Simulation summary

HSE06 run on +2 charge state of the peroxide created when holes self-trap in amorphous InGaZnO₄, on atoms within a few Å of an O site at the top of the valence band, originally bonded to Zn at 1.87 Å, Zn at 1.90 Å, In at 2.06 Å (remark: a learned potential made the glass; not checked against measurements, and a related check on crystals missed; one site in one model) finished: (2+/0) level's depth below the conduction band minimum = 1.93 eV, (2+/0) level relative to the valence band maximum = 0.64 eV